First-principles data

With DFT (r2SCAN), we obtain for Sr₂FeN₂ (space group I4/mmm) a net magnetic moment of 0.80 μB per atom. With DFT (PBE), we obtain for MgSeO₃ (space group Pnma) a net magnetic moment of 0.00 μB per atom. With DFT (r2SCAN), we obtain for TiBeSi (space group P-6m2) a net magnetic moment of 0.00 μB per atom. Calculations on NiCoF4 (space group I41md) with r2SCAN+U yield a net magnetic moment of 0.00 μB per atom.